Simulation summary

When Na<sub>6</sub>PbBr<sub>8</sub> (Fm-3m, No. 225) is calculated with DFT-HSE06, the calculated VBM–CBM gap is 4.53 eV.